Computed values

| crystal | symmetry | system | method | remark | result |
|---|---|---|---|---|---|
| tetragonal (P42/nmc) ZrO2 with S on 1.56% of the anion sites | - | stress-free, Zr32O63S cell | r2SCAN+rVV10 | not checked against measurements | short lattice constant of the pseudocubic cell 5.109 angstrom; middle pseudocubic lattice parameter 5.114 angstrom; longest edge of the pseudocubic cell 5.245 angstrom |
| B substituting for Si at the metastable form of the coincidence interface of Si-terminated NiSi2(111) with N-terminated TiN(111) | - | one solute atom per 0.88 nm², matched at 7:12 surface cells, rotated by 10.9°, TiN strained by -2.8% and -2.8% | DFT (PBEsol) | the same calculation in r2SCAN missed its lab check; an idealized interface, with no sites tried inside the TiN; the clean interface may be only metastable; the fracture surfaces are metastable; the conductor would break within itself first | change in ideal work of separation per segregant atom, Rice-Wang thermodynamic model, segregant on the NiSi2 fracture surface (negative if embrittling) 1.16 eV |
| RhF6* → RhF5* + F* on Rh(111) precovered with 9.9 F/nm² | - | surface cell area 1.01 nm² | harmonic transition-state theory on rev-vdW-DF2 | this method missed its lab check on clean surfaces' barriers; any barrier to entering the layer is left out; may be too fast, as any rise to the separated fragments isn't counted | log10 of the probability of reaction per impinging gas molecule at 300 °C, provided the layer does not block it 0.0 |
| non-crystalline In–Ga–Zn oxide with [In]:[Ga]:[Zn] = 1:4:1 | - | In atom (with a share of the trapped electrons; neighbours O at 2.25, 2.30, 2.31, 2.40 and 2.64 Å; nearest metal Zn at 3.27 Å; 2.5 Å from the defect) at an O vacancy holding one H (charge -1; as H on metal; the missing O was bonded to 1 In, 1 Ga and 1 Zn; nearest metals Zn at 2.2 Å, Ga at 2.2 Å, In at 2.5 Å, Ga at 2.8 Å and Zn at 3.1 Å) | r2SCAN ΔSCF | not checked against measurements; a learned potential made the glass; it may ionize in a larger cell; metals trap two of the electrons, and in HSE06 such forms are almost never as stable as charge +1; without the cell's charged background, about 0.2 eV higher per unit of positive charge | In 3d core-level binding energy shift relative to the In average in the defect-free film -1.40 eV |
| Al-doped ferroelectric ZrO2 (Pca21, 12.5% cation substitution, 3.12% of O sites vacant for charge compensation) with dopants filling adjacent (001) cation planes one after another | - | relaxed lattice, Zr28Al4O62 simulation cell | DFT-LDA | not checked against measurements; uncertain, as one strain is very soft | K_VRH 202 GPa; G_VRH 79 GPa |
| copper at the coincidence-lattice interface of molybdenum (110) with the nitrogen-terminated (0001) face of WC-type TaN | - | one solute atom per 1.05 nm², with TaN strained 1.4% and -0.7% to fit a 15:14 surface-cell match at 0.4° rotation | r2SCAN meta-GGA | this method missed its lab check; an idealized interface, with no sites tried inside the TaN; the fracture surfaces are metastable | Rice-Wang change in work of separation per solute atom, solute on the Mo fracture surface (negative if embrittling) -1.04 eV; W_sep(segregated) − W_sep(clean), solute on the Mo free surface -0.16 J/m^2 |
| gas-phase dissociative ionization e⁻ + AsMe2(NiPr2) → AsMe2⁺ + NiPr2 + 2 e⁻ | - | - | PBE0-D3(BJ)//ωB97X-D3(BJ) | not checked against measurements | reaction threshold energy from thermochemistry at 0 K 10.10 eV |
| V_O + H near the interface of o-Hf0.5Zr0.5O2(100) on amorphous Al2O3 | - | at a depth of 0.0 Å in amorphous Al2O3 from interface 1 | HISS | one site in one model; a lower structure may be missing; the passivant doesn't stay bonded at the defect; its depth differs with its charge; not checked against measurements | passivation reaction energy (negative if exothermic) exchanging atoms with H2 molecules, Fermi level at mid-gap of orthorhombic Hf0.5Zr0.5O2 -0.99 eV |
| thermal Mo(CO)6/H2/NH3 ALD of Mo2N on β-Mo2N(001) with Mo/N termination | - | doses: 10 Pa for 2 s then 100 Pa for 10 s then 100 Pa for 10 s, with 5 s purges | a mean-field microkinetic model on optB88-vdW//rev-vdW-DF2 (worse than guessing on published processes) | this model missed its lab check; the model lacks some of a nitride's states, so a lack of growth may be false; growth from the precursor alone may be false; the model has no sink for the precursor's carbon, so any that stays limits growth; saturation is unsure, as dense layers rebuild the surface; unlimited, CVD-like growth from an endless supply of gas, with solid C favoured; the precursor alone deposits more if its residues can form a compound; not yet steady | net Mo GPC at 400 °C 18000 atoms/nm²; net N GPC at 400 °C 11000 atoms/nm² |
| CoAl | Pm-3m | He trapped at a vacancy of Co | PBEsol on rescaled r2SCAN geometries | not checked against measurements; run without spin, though r2SCAN would give the crystal moments | log₁₀ c_v for 50% He trapping at 100 °C (c_v in vacancies per host atom) -47.2; log₁₀ c_v for 50% He trapping at 400 °C (c_v in vacancies per host atom) -26.1; log₁₀ c_v for 50% He trapping at 800 °C (c_v in vacancies per host atom) -16.3 |
| amorphous Ga-Zn oxide (Ga:Zn = 2:1) | - | Ga atom (bonded to 4 O; 2.81 Å from the defect) at an O vacancy (charge 0; the missing O was bonded to 3 Ga; nearest metals Ga at 1.4 Å, Ga at 1.5 Å, Ga at 2.8 Å, Ga at 3.4 Å and Ga at 3.6 Å) | LAK on r2SCAN geometries | such values missed their lab check; a learned potential made the glass; includes a lasting rearrangement of the glass | ⁷¹Ga QCC (C_Q) 17.0 MHz |
| 4H-silicon carbide | P63mc | Al–Sc defect pair (Al_Si–Sc_Si), ground-state configuration in each charge state | HSE06 hybrid DFT | the spin is unsure; not checked against measurements | lowest principal value of the force dipole tensor at defect charge q = 0 (positive when it dilates the crystal) 11.9 eV; P_2 (q = 0), elastic dipole tensor eigenvalue with P_1 ≤ P_2 ≤ P_3 (positive for expansion) 20.8 eV; largest eigenvalue of the defect force-dipole tensor at charge 0 (positive when the defect expands the lattice) 20.9 eV |
| monoclinic arsenic selenide | - | Bi atom occupying a Se lattice site, occupying 4e with 2 As neighbours at an average 2.45 Å | r2SCAN+rVV10 | - | net atomic charge of Bi from Bader analysis, defect charge state +3 0.88 e; net atomic charge of Bi from Bader analysis, defect charge state +2 0.78 e; net atomic charge of Bi from Bader analysis, defect charge state +1 0.72 e; net atomic charge of Bi from Bader analysis, defect charge state 0 0.52 e; net atomic charge of Bi from Bader analysis, defect charge state -1 0.34 e |
| Si2H6 adsorbed on Si-terminated IrSi(011) (axes b < a < c) precovered with 2.5 CH2CHCH2 per nm² | - | 1.57 nm² cell | optB88-vdW//rev-vdW-DF2 | the same calculation in rev-vdW-DF2 missed its lab check on clean surfaces; it may split as it lands | adsorption energy, with more negative values meaning stronger binding -0.47 eV |
| α-cristobalite SiO2(101) with 4.9 Q³ silanols/nm² | - | Hf atom (in C7H17HfN2O2; bonded to 2 N and 2 O, and to 2 O of the surface) of the adsorbed product of the step O-Hf(NEtMe)3* + HCOOH → O-Hf(NEtMe)2(O2CH)* + HNEtMe (earlier: Hf(NEtMe)4 binds at O-H and loses NEtMe as HNEtMe), areal coverage of 0.61 per square nanometer | r2SCAN ΔSCF on r2SCAN+rVV10 geometries | not checked against measurements; the product may have lower forms; less sure for a transition metal in a compound | ΔE_B(Hf 4f7/2) relative to Hf with 4 N nearest neighbors in gas-phase Hf(NEtMe)4 1.72 eV; initial-state component of the Hf 4f7/2 CLS relative to Hf bonded to 4 N in gaseous TEMAH 2.05 eV; ΔBE_FS of Hf 4f7/2 relative to Hf bonded to 4 N in gaseous Hf(NEtMe)4 -0.33 eV |
| bare Ir(111) | - | Si atom (bonded to 2 Cl, and to 3 Ir of the surface) of intact adsorbed SiCl2, coverage 0.98 per nm² | PBEsol ΔSCF on r2SCAN+rVV10 geometries | not checked against measurements; at best metastable, as a reacted form is lower | shift in Si 2p3/2 core ionisation energy (binding energy plus adsorbate-free surface work function) relative to silicon attached to 2 Cl in SiCl2 gas -3.08 eV |
| amorphous Ga2O3 | - | O atom (bonded to 3 Ga; 3.49 Å from the defect) at interstitial H (charge +1; as a hydroxyl; nearest metals Ga at 2.4 Å, Ga at 2.5 Å, Ga at 2.8 Å, Ga at 3.0 Å and Ga at 3.1 Å) | HSE06 on r2SCAN geometries | such values missed their lab check; a learned potential made the glass; includes a lasting rearrangement of the glass | ¹⁷O quadrupolar coupling constant C_Q 4.60 MHz |
| CH2CCHCCH adsorbed on the Al-terminated NiAl(100) surface | - | - | optB88-vdW//rev-vdW-DF2 | the same calculation in rev-vdW-DF2 missed its lab check on binding energies | adsorption free energy in the harmonic approximation at 200 °C and 10 Pa -3.02 eV; adsorption free energy in the harmonic approximation at 300 °C and 10 Pa -2.69 eV; adsorption free energy in the harmonic approximation at 400 °C and 10 Pa -2.37 eV |
| amorphous Sc2O3 | - | one Ar atom, at one cell's lowest site, centred 1.22 Å from the nearest atom of the undisturbed glass, closest contact Ar to O 2.65 Å | r2SCAN on r2SCAN+rVV10 geometries | not checked against measurements; a learned potential made the glass; bonds of the glass change | binding energy of the dissolved species in the host (free gas as zero, negative if bound) 2.24 eV |
| diamond cubic Si | Fd-3m | As on Si's site next to Sb on Si's site, net spin 1 μB at charge +1 and 0 μB at charge 0 | r2SCAN meta-GGA | it has rearranged away from the named sites; the pair isn't bound at some charges; one vibration describes it poorly; from an extrapolated curve; such barriers missed their lab check, and real ones can be far lower | classical thermal barrier for electron capture from the 1D configuration-coordinate model, starting charge state +1 0.02 eV |
| Nb4N3 | I4/mmm | Zn diffusion via vacancies, Nb-site substitutional–vacancy pair, vacancy also on the Nb site | RPBE on r2SCAN geometries | not checked against measurements | binding energy of the solute–vacancy pair (positive values mean binding) 0.23 eV |
| β-Si3N4(0001) surface with 6.0 NH2/nm² and 6.0 NH/nm² | - | reaction N-H* + Nb(OEt)5 → N-Nb(OEt)4* + EtOH (first ligand exchange), 1.50 nm² supercell | r2SCAN+rVV10 | - | change in zero-point energy from the adsorbed initial state to the transition state -0.12 eV; zero-point energy correction to the transition-state energy relative to the separated reactants -0.10 eV; ΔZPE of adsorption prior to reaction 0.02 eV; change in zero-point energy from isolated reactants to isolated products -0.03 eV |
| α-Al2O3(0001) hydroxylated to 5.1 terminal OH and 5.1 bridging OH per nm² | - | etch step *Al + *OH + HBr(g) → *Al-Br + H2O(g) (HBr turning OH into H2O), 1.37 nm² surface cell | RPBE//r2SCAN+rVV10 | not checked against measurements | overall reaction energy at the best site identified (reactants and products both separated) -0.27 eV |
| reaction Ni(dmap)2(g) + 2 SiH4(g) → Ni(s) + 2 SiH3OCH(CH2N(CH3)2)(CH3)(g) + H2(g) | - | dmap: 1-dimethylamino-2-propoxide | r2SCAN+rVV10//rev-vdW-DF2 | this method missed its lab check, putting depositions too far uphill | reaction energy (electronic) -2.10 eV; ΔG at 200 °C with each gas at 1 bar -2.30 eV; ΔG at 300 °C with each gas at 1 bar -2.35 eV; ΔG at 400 °C with each gas at 1 bar -2.40 eV |
| aluminum nitride | - | Co interstitial defect, defect charge +1, spin magnetic moment 2 μ_B | DFT (PBEsol) | - | nearest-neighbor Co–N distance (3 N atoms) 2.04 angstrom; Co–N bond-stretching force constant (3 nearest N neighbours) 7.1 eV/Å²; nearest-neighbor Co–Al distance (3 Al atoms) 2.23 angstrom; Co–Al bond-stretching force constant (3 nearest Al neighbours) 8.8 eV/Å²; distance from Co to each of its 4th through 6th closest N neighbors 2.37 angstrom; Co–N stretching force constant for the 4th to 6th nearest N atoms 0.2 eV/Å² |
| the aqueous conversion of [Ce(C5H7O2)2(H2O)4]⁺ (square antiprismatic, doublet, ligand bound by 4 carbonyl O) to [Ce(C5H7O2)2(H2O)3]⁺ (capped octahedral, doublet, ligand bound by 4 carbonyl O) | - | balanced by liquid water; ligand, in any protonation state: acetylacetonate | LC-ωPBE-D3(BJ)/SMD//B3LYP-D4 with no outer waters | not checked against measurements | standard Gibbs energy difference (products − reactants) at 25 °C 2.1 kJ mol⁻¹ |
| free-standing (001) slab of monoclinic (P21/c) Hf0.5Zr0.5O2 with 6 cation layers | - | Hf–Zr plane-alternated film, 2×1 periodicity, bare, 1 Ba_Hf and 1 V_O per cell of area 53 Å², dopants in the surface cation layer on the lower-vacuum-level side of the undoped film | one-shot HSE06 on r2SCAN+rVV10 orbitals and geometries | not checked against measurements; includes a lasting rearrangement of the host; the k-mesh can miss a band edge | ionization potential, face with the higher vacuum level before doping 8.71 eV; I_P at the lower-vacuum-level face (pre-doping) 6.45 eV; χ at the face whose vacuum level was higher before doping 4.04 eV; E_A at the face with the lower vacuum level prior to doping 1.79 eV; calculated band gap E_g (counting any surface states) 4.66 eV |
| amorphous Ga-Zn oxide (Ga:Zn = 1:5) | - | Zn atom (with a share of the trapped electrons; neighbours O at 1.96, 2.06 and 2.20 Å; nearest metal Zn at 2.42 Å; 2.44 Å from the defect) at interstitial H (charge -1; as a hydroxyl; nearest metals Zn at 2.3 Å, Zn at 2.3 Å, Zn at 2.4 Å, Zn at 2.6 Å and Zn at 2.9 Å) | HSE06 ΔSCF on r2SCAN geometries | not checked against measurements; a learned potential made the glass; it may ionize in a larger cell; metals trap two of the electrons, and in HSE06 such forms are almost never as stable as charge +1; includes a lasting rearrangement of the glass; without the cell's charged background, about 0.2 eV higher per unit of positive charge | Zn 2p core-level binding energy shift relative to the Zn average in the defect-free film -0.79 eV |
| SeH(hmds) + e⁻ → SeH⁻ + hmds DEA channel in the gas phase | - | hmds: bis(trimethylsilyl)amido | r2SCAN-D4//ωB97X-D3(BJ) | not checked against measurements | reaction threshold energy from thermochemistry at 0 K 0.22 eV |
| gas-phase formation of In(CH3S)Cl2 and HCl from InCl3 and CH3SH by protonolysis | - | - | PW6B95-D3(BJ)//ωB97X-D3(BJ) | - | enthalpy of reaction at 298 K 17.1 kJ mol⁻¹ |
| reaction Hf(CH3O)(MeCp)2(NH)* → Hf(CH3OH)(MeCp)2N* on Hf/N-terminated HfN(100) | - | - | harmonic transition-state theory on RPBE//rev-vdW-DF2 | - | log10 of the forward rate coefficient in s⁻¹ at 200 °C -5.5; log10 of the forward rate coefficient in s⁻¹ at 300 °C -2.3; log10 of the forward rate coefficient in s⁻¹ at 400 °C 0.0; log10 k_r (s⁻¹) for the reverse reaction at 300 °C 12.6 |
| clean rutile TiO2(110) slab | - | ordered monolayer of the carboxylic acid C5H10O2 (R-COOH → RCOO* + H*, R = butyl, H* on a surface anion), packing density 3.49 molecules/nm², 2 per supercell | rev-vdW-DF2 | not checked against measurements; sensitive to the slab's thickness; protons moved, so the layer isn't quite the equation's product | energy of reaction per attached molecule starting from the unfunctionalised substrate and the gas (negative if downhill) -1.90 eV; reaction energy per unit area relative to the uncoated surface and gas-phase molecules (negative = favorable) -6.6 eV/nm² |